First-principles data

## La4P3Sb [Cmmm], at the lattice parameters of Y4P3Sb
DFT-PBEsol results
remark: without LO-TO splitting
highest zone-center phonon frequency: 308 cm-1

## BaB2SiSe6 [P1]
PET-MAD-S 1.6 (machine-learned potential) results
remark: without LO-TO splitting
highest zone-center phonon frequency: 620 cm-1

## SrNiLiGa [R3m]
DFT-r2SCAN results
remark: without LO-TO splitting
highest zone-center phonon frequency: 411 cm-1

## rhombohedral Se [R-3], at 2 GPa
rVV10 results
remark: without LO-TO splitting
highest zone-center phonon frequency: 199 cm-1
measured: Se (trigonal, P3121) at ambient pressure: highest zone-centre phonon 238 cm⁻¹ (A1 mode, Raman)